DFT results

compound	space group	case	method	remark	result
amorphous oxide of Ga and Zn in the atomic ratio 1:1	-	Zn atom (bonded to 5 O; 2.84 Å from the defect) at interstitial H (charge +1; as a hydroxyl; nearest metals Ga at 2.3 Å, Zn at 2.3 Å, Ga at 2.4 Å, Ga at 2.6 Å and Zn at 2.8 Å)	r²SCAN	such values missed their lab check; a learned potential made the glass	nuclear quadrupole coupling constant C_Q of ⁶⁷Zn 23.0 MHz; EFG asymmetry parameter η 0.25
am-InGaZnO4	-	O atom (bonded to 1 In and 3 Zn; 3.54 Å from the defect) at interstitial H (charge -1; as a hydroxyl; nearest metals Zn at 2.3 Å, In at 2.4 Å, Zn at 2.4 Å, Zn at 2.5 Å and Zn at 2.8 Å)	r²SCAN	such values missed their lab check; a learned potential made the glass; it may ionize in a larger cell; metals trap two of the electrons, and in HSE06 such forms are almost never as stable as charge +1; includes a lasting rearrangement of the glass	¹⁷O C_Q -2.84 MHz; EFG asymmetry parameter η 0.86
electron-impact cracking of SiF3Cl gas to SiF2Cl⁺ + F + 2e⁻	-	-	r2SCAN-D4//ωB97X-D3(BJ)	not checked against measurements	thermodynamic threshold energy at 0 K 15.41 eV
isolated slab with 8 metal-atom layers built from bulk ferroelectric Pca21 HfO2 in the (011) orientation	-	P along c, adsorption of 1 OH⁻ on the P+ surface and 1 H⁺ on the P− surface per 37 Å²	HSE06 on r2SCAN+rVV10 geometries	not checked against measurements; sensitive to the arrangement of H; the k-mesh can miss a band edge	E_vac − E_CBM(bulk) at the positive polar face 2.16 eV; electron affinity χ of the negatively poled surface, referenced to the bulk conduction band minimum 0.66 eV
amorphous oxide of In and Ga in the atomic ratio 2:1	-	O atom (bonded to 1 In and 2 Ga; to 3 In and 1 Ga without the defect; 2.45 Å from the defect) at an O vacancy holding one H (charge -1; as H on metal; the missing O was bonded to 3 In and 1 Ga; nearest metals In at 1.7 Å, Ga at 2.2 Å, In at 2.2 Å, Ga at 2.5 Å and Ga at 3.5 Å)	r²SCAN	such values missed their lab check; a learned potential made the glass; metals trap two of the electrons, and in HSE06 such forms are almost never as stable as charge +1	¹⁷O C_Q -5.81 MHz; EFG asymmetry parameter η 0.77
polar orthorhombic (Pca21) ZrO2 with Te on 6.25% of the cation sites	-	stress-free, one quasi-random Zr30Te2O64 cell, uniform polarization reversal through the tetragonal structure	r2SCAN+rVV10	-	transition-state volume per cation 34.39 Å3; calculated E_gap (at the transition state) 3.63 eV
the gas-phase insertion SiF4 + SiH2 → SiH2FSiF3	-	-	ωB97M-V//ωB97X-D3(BJ)	-	Δ_rH(298 K) -178.0 kJ mol⁻¹; reaction Gibbs free energy (T = 100 °C, p = 1 bar) -130.0 kJ mol⁻¹; reaction Gibbs free energy (T = 200 °C, p = 1 bar) -116.6 kJ mol⁻¹; reaction Gibbs free energy (T = 300 °C, p = 1 bar) -103.2 kJ mol⁻¹; reaction Gibbs free energy (T = 400 °C, p = 1 bar) -89.9 kJ mol⁻¹
In-Ga-Zn oxide (amorphous, 1:1:2 metal atomic ratio)	-	Zn atom (neighbours O at 1.90, 2.04, 2.08, 2.12 and 2.19 Å; nearest metal Ga at 2.73 Å), sample 4, generated by quenching, no defect introduced	r2SCAN ΔSCF	not checked against measurements; a learned potential made the glass	E_B(Zn 2p) − ⟨E_B(Zn 2p, defect-free film)⟩ -0.14 eV
SiClI adsorbed on Si-terminated HfSi(210) (axes b < c < a)	-	-	optB88-vdW//rev-vdW-DF2	the same calculation in rev-vdW-DF2 missed its lab check	E_f (vs. HCl(g), SiH4(g), HI(g), H2(g)) -3.08 eV
splitting of adsorbed SiF into fluorine and silicon adatoms on the CoSi(100) face with a mixed cobalt and silicon termination	-	-	rev-vdW-DF2	this method missed its lab check	intrinsic activation energy of the surface step, from the adsorbed reactant 0.72 eV
gaseous RuCpH(CO)2	-	name: dicarbonyl(cyclopentadienyl)hydridoruthenium	r2SCAN-D4//ωB97X-D3(BJ)	not checked against measurements	first vertical ionization energy 8.32 eV; adiabatic ionisation potential (AIP) 7.85 eV
Mo in place of one Co atom 0.7 Å below the Si-terminated CoSi2(111) surface	-	-	rev-vdW-DF2	this method missed its lab check on pure metals; the thin clean slab is slightly more stable with its upper planes slid	Mo_Co defect formation energy (μ_Mo from solid Mo, μ_Co from ferromagnetic bulk Co) 1.59 eV
3C-SiC (F-43m) with Sn on 6.25% of the C sites (3.0×10²¹ cm⁻³)	-	periodic array of neutral dopants, at the undoped r2SCAN lattice, no spin-orbit coupling	HSE06 on r2SCAN geometries	not checked against measurements; the valence band edge is ill-defined	calculated mean energy of the Sn p level in the gap (above the valence band edge) 0.71 eV; calculated bottom of the Sn p level in the gap (above the valence band edge) 0.66 eV; calculated top of the Sn p level in the gap (above the valence band edge) 0.76 eV; filling fraction of the gap level with Sn p character 100 %; share on Sn of the Sn p level in the gap 35 %
w-AlN	-	O_i center, charge -1, spin 1/2, about Cs symmetry, nucleus: N with 4 Al at 1.84 to 1.96 Å, 2.41 Å from the atom with the most spin	HSE	this charge is never the stable one	¹⁴N isotropic hyperfine coupling constant 24.3 MHz; ¹⁴N anisotropic hyperfine constant b (A∥ = a + 2b) 5.72 MHz; ¹⁴N NQCC 0.49 MHz; EFG asymmetry parameter η 0.46; net spin within the atom's Voronoi cell 0.108 electrons; l = 0 projected spin population in the atom's PAW sphere 0.009 electrons
the gas-phase reaction WF6(AsH3) → WF6 + AsH3	-	-	PBE0-D3(BJ)	this method missed its lab check; a ligand is only loosely held	bond-breaking enthalpy at 298 K 1.1 kJ mol⁻¹; molar reaction entropy Δ_rS_m at 298 K and 1 bar 67 J/(mol K)
ZrF4 (β polymorph), (100) surface	-	reaction Zr(dmae)* + 3 F* → Zr vacancy + ZrF3(dmae)(g) (dmae = 2-dimethylaminoethoxide) at a top Zr atom (originally bonded to 6 F), in-plane supercell area: 1.54 nm2	RPBE//r2SCAN+rVV10	not checked against measurements	energy cost of releasing the etch product from the surface into the gas phase 0.79 eV
gas-phase dissociative ionization e⁻ + Sb(iPr)Cl2 → SbCl2⁺ + iPr + 2 e⁻	-	-	CCSD(T)//ωB97X-D3(BJ)	not checked against measurements	thermodynamic threshold energy at 0 K 10.61 eV
gas-phase reaction Si3H8 + H2O → SiH(SiH3)2(OH) + H2	-	-	ωB97M(2)//PBE0-D3(BJ)	-	ΔH_rxn at 298 K -54.8 kJ mol⁻¹
second intermediate in the aqueous cleavage of the Si-N bond of SiF3-N(SiH3)2 (a cluster model of silicon nitride) by water	-	3 further explicit waters, in pure water, associative path; at this point: adduct	B3LYP-D4/C-PCM	-	length of the Si–N bond to the leaving group 1.986 angstrom; new Si–O bond length 1.641 angstrom; angle between the newly formed bond and the leaving-group bond 88 deg
an isolated pair of neutral O and Ca atoms	-	lowest electronic state found, relative to the separate atoms	scalar-relativistic PBE0	not checked against measurements	interaction energy ΔE_int at 0.8 Å 72.11 eV; interaction energy ΔE_int at 0.9 Å 40.46 eV; interaction energy ΔE_int at 1 Å 22.87 eV; interaction energy ΔE_int at 1.1 Å 12.68 eV; interaction energy ΔE_int at 1.2 Å 6.336 eV; interaction energy ΔE_int at 1.3 Å 2.088 eV
aqueous cleavage of the Si-O bond of Si(CH2Cl)(OH)2-OSiH3 (a cluster model of a low-k film or a silane's monolayer) by HF with H3O⁺	-	explicit solvation by 3 extra waters, 1 molar etchant in preassociated form, associative channel	ωB97M-V/SMD//B3LYP-D4	this method missed its lab check	electronic energy change from the isolated reactants to intermediate 3 (adduct) -40.9 kJ mol⁻¹; E_el(product complex) − E_el(separated reactants) -53.6 kJ mol⁻¹
In-Ga-Zn oxide (amorphous, 2:1:1 metal atomic ratio)	-	In atom (bonded to 6 O; 3.85 Å from the defect) at interstitial H (charge -1; as H on metal; nearest metals Zn at 1.6 Å, In at 2.0 Å, In at 2.4 Å, Zn at 2.8 Å and Ga at 3.7 Å)	HSE06 on r2SCAN geometries	such values missed their lab check, which had only other elements; a learned potential made the glass; usually not the lowest form at this charge; includes a lasting rearrangement of the glass	¹¹⁵In quadrupolar coupling constant C_Q -171 MHz
fluorinated β-Ga2O3 (010) surface with an F coverage of 11.6 nm⁻²	-	ligand transfer F* + GaCl3 → Cl* + GaFCl2, which hands Cl to a top Ga atom (originally bonded to 3 F and 2 O), in-plane supercell area: 1.37 nm2	r2SCAN+rVV10	the surface is metastable, as it has a lower form	Bader atomic charge of the reacting fluorine atom in the transition-state structure -0.76 e; Bader atomic charge of the reacting chlorine atom in the transition-state structure -0.59 e
an extra Ca atom in amorphous Al2O3	-	charge +2, mean over cells	HSE06 on r2SCAN geometries	not checked against measurements; a learned potential made the glass; may be too low, as a lower state was found	activation barrier for moving 10 Å from the ground-state site 3.95 eV
[Mn(HO2)(H2O)5]+ in aqueous media	-	octahedral, sextet, ligand bound by 1 O, protonated at O; ligand, in any protonation state: peroxide	ωB97M-V/SMD//B3LYP-D4 with no outer waters	-	Mn–O(ligand) Wiberg bond index 0.27; lowest Mn–OH2 Wiberg bond index 0.13; largest Mn–O(water) Wiberg bond index 0.14
H-decorated O vacancy near the interface of amorphous SiO2 on amorphous InGaZnO4 (interface model 2)	-	6.4 angstroms inside the InGaZnO4 (amorphous) from interface 2	HISS	one site in one model; one charge is only metastable; the glass itself may hold the carrier; the passivant doesn't stay bonded at the defect; includes a wider rearrangement of the stack; the same calculation in HSE06 missed its lab check	thermodynamic transition level ε(+3/+1) relative to the valence band maximum of amorphous InGaZnO4 3.73 eV
OH on S's site in free-standing monolayer 1T-ZrS2	-	-	r2SCAN+rVV10+SOC	depends on the cell's size; such values missed their lab check	(0/-) charge transition level above the VBM 1.93 eV; (0/-) charge transition level below the CBM -0.44 eV; ε(0/-1) − E_vac -4.83 eV
extra Sb atom in organosilicate glass (SiCOH) with one methyl group to each Si	-	midgap Fermi level	HSE06 on r2SCAN geometries	not checked against measurements; the glass is a bond-switching model	thermodynamically stable charge state 0.00 e
strained H:Si(001)-2×1 (ε_∥ = −3.0%)	-	neutral Sb atom on Si's site, computational cell spanning 2.22 nm^2	r2SCAN+rVV10	-	mean length of the Sb atom's bonds to the host (in the top atomic layer, without that site's H) 2.61 Å
gaseous W(OH)2	-	name: dihydroxotungsten	B2GP-PLYP-D3(BJ)//ωB97X-D3(BJ)	not checked against measurements	anion vertical detachment energy 1.29 eV
gas-phase reaction Sr(triaz)2 → Sr(triaz) + triaz	-	triaz: 1,3-diisopropyltriazenido	ωB97M(2)//PBE0-D3(BJ)	not checked against measurements	bond-breaking enthalpy at 298 K 397.4 kJ mol⁻¹
hexagonal La2O3	P-3m1, #164	Ni_La center, lowest formation energy configuration for each q	HSE	the supercell may bias an open shell's anisotropy; not checked against measurements	lowest principal value of the force dipole tensor at defect charge q = 0 (positive when it dilates the crystal) -7.8 eV; second-largest principal component of the elastic dipole tensor for charge state 0 (positive if the defect expands the lattice) -7.7 eV; largest principal value of the elastic dipole tensor in charge state 0 (positive for lattice expansion) 1.8 eV